First-principles data

Task: estimate the HISS result for an Sb-for-Si substitution at the (Si2O)≡Si• dangling-bond site near HfO2 on Si(001) (0.6 Å inside the Si from interface 2, where its bottom (001) surface meets HfO2) (remark: one site in one model; shallow levels aren't counted).
Answer: stable charge across the gap of Si 0.00 e

Q: What does TASK give for O interstitial near the interfaces of HfO2 on SiO2 on Si(110) (defect 0.7 Å deep in amorphous SiO2 from its interface (no. 1) with the top surface of (110)-oriented Si, bonding to 2 Si at net charge 0 and 2 Si at -2) (remark: one site in one model; shallow levels aren't counted; the defect moves or rebonds away from this site)?
A: The stable charge across the gap of Si is 0.00 e.

Q: What does hybrid DFT (HSE06) give for an O vacancy with added 2 H near the interface of SiO2 on Si(001) (model 3) (5.6 Å into the amorphous SiO2 from interface 1) (remark: one site in one model; shallow levels aren't counted; includes a wider rearrangement of the stack)?
A: The stable charge across the gap of Si is 0.00 e.

Q: What does DFT (r2SCAN) give for near-interface Ti_Si in the Si4O5N2/Si(001) system (a-Si4O5N2 side, 1.5 Å from interface 2, local coordination 1 N + 3 O) (remark: one site in one model; shallow levels aren't counted)?
A: The stable charge across the gap of Si is 0.00 e.